Calculated properties

With HSE06 hybrid DFT, we obtain for ordered Si0.5Ge0.5 (space group Pmma, no. 51) (under 1.5 GPa) a theoretical band gap of 0.9 eV. As measured, Si0.5Ge0.5 (alloy, amorphous) has an optical gap of 1.45 eV (film, hydrogenated a-Si,Ge:H, about 50 at.% Ge, glow discharge, Tauc plot).
Calculations on FeCrB8 (space group P2/m, no. 10) (ε_[100] = +1.5%, uniaxial) with DFT (PBE) yield a theoretical band gap of 0.0 eV.
Calculations on GeSi3 (space group C2/m) with HSE06 hybrid DFT yield a theoretical band gap of 0.9 eV.
With SCAN, we obtain for HfTiCN (space group Cm, no. 8) a theoretical band gap of 0.0 eV.